crystal; space group; system; functional; result
orthorhombic antimony phosphide (SbP); Cmc2₁; -; r2SCAN+D4; "shear modulus 19 GPa; modulus of elasticity 46 GPa"
hexagonal Co₂Be₆B; P6̄2m; (112̄0) surface; r²SCAN; surface energy γ 1.98 J/m2
triclinic ordered Sb₂Se₀.₇₅S₂.₂₅; P1̄; -; HSE06+D3; "calculated min. direct gap 1.63 eV; calculated band gap with SOC 1.53 eV; crystallographic density Dx 5.28 g/cc; signed distance to the hull of all other phases (positive above) 3 meV/atom"
hexagonal AlZrO₂N; P6₃/mmc; -; HSE; "calculated min. direct gap 2.91 eV; crystallographic density Dx 3.95 g/cc"
tetragonal BaAl₄C₂N₂; P4₂/m; -; HSEsol; total magnetic moment per atom 0.00 μB per atom
BaCaCd2Sn2P4; R3m; -; HSE; calculated min. direct gap 0.46 eV
HfWO5; P-1; -; r2SCANh; calculated bandgap 4.21 eV
orthorhombic Cs₂Te₂S; Pnma; (101) surface; r²SCAN; surface energy γ 0.15 J/m2
Na2YO2F; P-3m1; -; evGW0; calculated bandgap 7.43 eV
NiSiTe; Pbca; -; r²SCAN; total magnetic moment per atom 0.00 μB per atom
hexagonal actinium phosphide (AcP); P6₃/mmc; temperature: 300; r²SCAN; "fractional four-phonon contribution to the inverse lifetime of heat-carrying phonons at 300 K from Boltzmann transport theory at the r2SCAN level 8.0 %; phonon mean-free-path at a normalised accumulated thermal conductivity of 0.5 at 300 K (Peierls–Boltzmann equation, r²SCAN) 65.2 nm"
rhombohedral ScAsSe₃; R3m; -; vdW-DF-cx; average volume per atom 22.8 Å³/atom